Computed values

At the DFT (r2SCAN) level, RbLiCmO3 [Cmcm, No. 63] shows a states at the Fermi level of 0.24 per eV per atom.
According to DFT (r2SCAN), Sn4Pd3RhSr2 [P-4m2, No. 115] has a states at the Fermi level of 0.56 per eV per atom.
At the DFT (r2SCAN) level, La12Co6Zn [Im-3] shows a states at the Fermi level of 0.85 per eV per atom.
According to DFT (r2SCAN), CuIr5Y6 [Immm, No. 71] has a states at the Fermi level of 0.42 per eV per atom.
At the DFT (r2SCAN) level, AlZn4Ag3La2 [P-4m2, No. 115] shows a states at the Fermi level of 0.67 per eV per atom.
At the DFT (r2SCAN) level, Sn3Zr4Hf2C3 [C2/c, No. 15] shows a states at the Fermi level of 0.37 per eV per atom.
According to r2SCAN+U+rVV10, Mn2Tl3RbCl9 [P-3m1, No. 164] has a states at the Fermi level of 0.15 per eV per atom.
According to DFT (r2SCAN), SnAl3La4 [Pmm2, No. 25] has a states at the Fermi level of 0.63 per eV per atom.
At the DFT (r2SCAN) level, MnGa2AlSe6 [C2/c] shows a states at the Fermi level of 0.22 per eV per atom.
At the DFT (r2SCAN) level, InPd4Sc5 [P4/mmm, No. 123] shows a states at the Fermi level of 0.61 per eV per atom.
At the r2SCAN+rVV10 level, Bi2In6Ir [Amm2, No. 38] shows a states at the Fermi level of 0.44 per eV per atom.
At the r2SCAN+rVV10 level, Y4CBi2 [I4/mmm, No. 139] shows a states at the Fermi level of 0.75 per eV per atom.
According to DFT (r2SCAN), FePd6Sn [P4/mmm] has a states at the Fermi level of 0.55 per eV per atom.
At the r2SCAN+rVV10 level, Zr3InTe6 [P2_1/m, No. 11] shows a states at the Fermi level of 0.27 per eV per atom.
According to DFT (r2SCAN), Ir2V2Y [I4/mmm, No. 139] has a states at the Fermi level of 0.50 per eV per atom.
According to DFT (r2SCAN), Pt3Rh [I4/mmm, No. 139] has a states at the Fermi level of 1.27 per eV per atom.